First-principles data

HfInTi₆ (space group P6̄m2, hexagonal) / PET-OMat-S (machine-learned potential) / incompressibility 95 GPa
KBaSb (space group P63/mmc) / HSE06 / incompressibility 24 GPa
AlCa₄CdPt₄ (space group Pmmn, orthorhombic), 2 + 2 superlattice / PET-OMAD-S (machine-learned potential) / incompressibility 81 GPa
rock-salt SrO (space group Fm-3m) / MACE-MPA-0+D3(BJ) (machine-learned potential) / incompressibility 92 GPa [experimental value: bulk modulus = 86.7 GPa (rocksalt)]
LiCoIrSi (space group P3m1), 3 + 3 superlattice / PBEsol / incompressibility 217 GPa
K₂SSeTl₂ (space group Pmc2₁, orthorhombic), 1 + 1 superlattice / PET-OMat-S (machine-learned potential) / incompressibility 13 GPa
FrKAu2Te2 (space group P-3m1) / r²SCAN / incompressibility 31 GPa
BaO₂Sr (space group P6̄m2, hexagonal), 3 + 3 superlattice / PBEsol / incompressibility 82 GPa
AgNi (space group Cmmm, orthorhombic) / EAM (force field) / incompressibility 114 GPa
CuNiP₄U₂ (space group P2₁/m, monoclinic), 2 + 2 superlattice / PET-OMat-S (machine-learned potential) / incompressibility 127 GPa
Y4CdPdAg2 (space group P4/mmm), 1 + 1 superlattice / PET-OMAD-S (machine-learned potential) / incompressibility 73 GPa
CMoNNb (space group P3̄m1, trigonal), 2 + 2 superlattice / PET-OMat-S (machine-learned potential) / incompressibility 319 GPa
AgAuBaCuPt₂ (space group Cccm, orthorhombic), 1 + 1 superlattice / PBEsol / incompressibility 112 GPa
Bi₂NbTaTi₂ (space group P4mm, tetragonal), 1 + 1 superlattice / SevenNet-0 (machine-learned potential) / incompressibility 108 GPa
AlCoGe (space group Pnma, orthorhombic) / PET-OMat-S (machine-learned potential) / incompressibility 117 GPa
GeLaRu (space group P4/nmm, tetragonal) / r²SCAN / incompressibility 73 GPa